According to r2SCAN meta-GGA, Ga₃Cr₆CN₂ (Cmcm, no. 63) has a shear modulus of 107 GPa and a Young's modulus of 258 GPa. According to r2SCAN+U, Ga₄FeCuO₈ (P-1, no. 2) has a shear modulus of 75 GPa and a Young's modulus of 198 GPa. At the r2SCAN meta-GGA level, OsInBi₂O₇ (Amm2, no. 38) shows a shear modulus of 59 GPa and a Young's modulus of 156 GPa. According to r2SCAN+U, V₃CrO₈ (P-1, no. 2) has a shear modulus of 60 GPa and a Young's modulus of 160 GPa. At the r2SCAN+U level, Ti₃Cr₂SiO₁₀ (C2, no. 5) shows a shear modulus of 71 GPa and a Young's modulus of 183 GPa. According to r2SCAN meta-GGA, NaCuSn2F10·2H2O (P1) has a shear modulus of 10 GPa and a Young's modulus of 25 GPa. At the r2SCAN+U level, MoAsO4 (Cc) shows a shear modulus of 62 GPa and a Young's modulus of 142 GPa. According to r2SCAN meta-GGA, In₅Gd₃O₁₂ (Ia-3d, no. 230) has a shear modulus of 57 GPa and a Young's modulus of 150 GPa.